Within HSE12s, a sheet of ordered W₀.₅Mo₀.₅O₃ (remark: doubtful) is found to have an ionization potential of 9.58 eV.

A sheet of TiSn₂Se₆ (+1% in-plane biaxial strain) was studied in r2SCAN meta-GGA, where its ionization potential equals 6.12 eV.

Within PBEsol+D3, a sheet of ordered Sn₀.₅Ge₀.₅S₂ (fixed SnGeSe₄ cell) is found to have an ionization potential of 6.73 eV.

A sheet of Bi2Te3 was studied in DFT (PBEsol), where its ionization potential equals 5.25 eV.